DFT results

Crystal & Space group & Case & Theory & Remark & Result \\
\hline
ordered In$_{0.5}$Al$_{0.5}$N & I-42d & Al vacancy defect & r2SCAN with HSE06 band edges & - & zero phonon line (electron capture at charge +2) 1.32 eV; relaxation energy (electron capture at charge +2) 1.07 eV; mean phonon energy (electron capture at charge +2) 46 meV; lower bound on the Huang Rhys factor (electron capture at charge +2) 23.1; classical barrier to nonradiative capture (electron capture at charge +2) 0.01 eV \\
monoclinic HfO$_2$ & P2$_1$/c & substitutional In on the Hf site & r2SCAN with HSE06 band edges & further charges may be stable & zero phonon line (electron capture at charge 0) 4.83 eV; relaxation energy (electron capture at charge 0) 1.14 eV; mean phonon energy (electron capture at charge 0) 49 meV; lower bound on the Huang Rhys factor (electron capture at charge 0) 23.5; classical barrier to nonradiative capture (electron capture at charge 0) 2.97 eV; emission peak if radiative (electron capture at charge 0) 3.69 eV \\
Sc6TeO12 & R-3 & Mg on Sc's site & r2SCAN with HSE06 band edges & further charges may be stable & zero phonon line (electron capture at charge 0) 4.23 eV; relaxation energy (electron capture at charge 0) 1.18 eV; mean phonon energy (electron capture at charge 0) 60 meV; lower bound on the Huang Rhys factor (electron capture at charge 0) 19.8; classical barrier to nonradiative capture (electron capture at charge 0) 1.95 eV; emission peak if radiative (electron capture at charge 0) 3.04 eV \\
DyPSSe$_3$ & P-1 & substitutional Mg on the Dy site & r2SCAN+rVV10 with HSE06 band edges & further charges may be stable & zero phonon line (electron capture at charge 0) 1.27 eV; relaxation energy (electron capture at charge 0) 0.54 eV; mean phonon energy (electron capture at charge 0) 27 meV; classical barrier to nonradiative capture (electron capture at charge 0) 0.24 eV; emission peak if radiative (electron capture at charge 0) 0.73 eV; emission width at 300 K (electron capture at charge 0) 0.41 eV \\